First-principles data

| crystal | space group | case | functional | remark | result |
|---|---|---|---|---|---|
| (Zn, Si)-codoped w-AlN with Zn on 16.7% and Si on 16.7% of cation sites | - | (0001) film at +1% biaxial strain, one quasi-random Al32Zn8Si8N48 cell | r2SCAN+rVV10 | - | mean Born effective charge of N, ⊥ c -2.55 e; mean c-axis Born effective charge of N -2.69 e |
| amorphous SiO2 surface with an OH density of 4.1 nm⁻² | - | Mo(CO)6 adsorbed on a full inhibitor layer of butyl(dimethylamino)dimethylsilane (bound by SiMe2(nBu)(NMe2) + H* → SiC6H15* + C2H7N; 2.1 per nm²), less one molecule per cell,, 1.45 nm² cell | r2SCAN+rVV10 | not checked against measurements; one patch of a glass that a learned potential made; the slab has a lower form | energy of molecular adsorption, with negative values meaning bound -0.59 eV |
| ScPtIn | P-62m, no. 189 | r2SCAN structure | LAK + Boltzmann transport with a constant mean free path | not checked against measurements | orbital MR (B ⊥ I, Bλ = 100 T nm, three-axis average) 1.2 %; orbital MR (B ⊥ I, Bλ = 1000 T nm, three-axis average) 25 %; longitudinal Lorentz-force magnetoresistance Δρ/ρ0 (three-axis mean, B × mean free path = 100 T nm) 0.52 %; longitudinal Lorentz-force magnetoresistance Δρ/ρ0 (three-axis mean, B × mean free path = 1000 T nm) 8.9 % |
| otherwise H-covered Si(001)-2×1 | - | reaction Ge2H6(g) → GeH3* + GeH3* (dissociative adsorption; GeH3 goes to the Si atom and GeH3 to the P atom) at the two atoms of one dimer (bare Si and bare P), 2.36 nm² cell | transition-state theory on HSE06-D3(BJ)//r2SCAN+rVV10 with a ωB97M-V cluster correction | r2SCAN+rVV10 missed its lab check on barriers | log10 of the rate constant in s⁻¹ from the adsorbed state at 800 °C 9.1; log10 of the rate constant in s⁻¹ from the adsorbed state at 1000 °C 9.7 |